DFT results

| Crystal | Symmetry | System | Functional | Result | experiment |
|---|---|---|---|---|---|
| 4H-SiC | - | +1% biaxial strain in the (11-20) plane | PBE | mean electron mass 0.36 m_e | unstrained SiC (4H, P63mc): electron mass 0.4 m_e (per valley with 3 valleys, used for Richardson constant on (0001)) |
| tetragonal Sr3HfZr2O9 | P4/mmm | - | rev-vdW-DF2 | theoretical smallest direct gap 3.720 eV | - |